orthorhombic NaLi5TePo2 (#44)
functional: optB86b-vdW
remark: doubtful: it includes the strain energy of another functional's geometry
alloy formation enthalpy from the Immm parent compounds Na6TePo2 and Li6TePo2: 19.11 meV atom⁻¹

orthorhombic Na3Li3TePo2 (#44)
functional: optB88-vdW
alloy formation enthalpy from the Immm parent compounds Na6TePo2 and Li6TePo2: 42.68 meV atom⁻¹